At the HSE06 with spin–orbit coupling level, the GaAs/In0.1875Ga0.8125As0.625P0.375 interface (substrate: GaAs(001)) shows an electron barrier from the first layer into the second of 0.0252 eV, a hole barrier from the first layer into the second of 0.131 eV, a theoretical first layer's gap of 1.30 eV and a theoretical second layer's gap of 1.46 eV.